First-principles data

A random alloy of W0.949Te0.051S2 [R3m] was studied in r²SCAN+rVV10 (remark: The semilocal gap was 0.05 eV narrower at other k-points than at the end members' valleys, so the gap is too wide by about that), where its enthalpy of mixing equals 40.3 meV per atom, its alloy interaction parameter equals 2.487 eV per shared site, its crystal density equals 7.35 g cm⁻³ and its volume expansion relative to Vegard's rule equals 0.3 %.

A randomly mixed alloy of V3.75Cr1.25Si3 [I4/mcm] was studied in r2SCAN, where its enthalpy of mixing equals 0.1 meV per atom, its alloy interaction parameter equals 0.001 eV per shared site, its crystal density equals 5.55 g cm⁻³ and its volume expansion relative to Vegard's rule equals 0.5 %.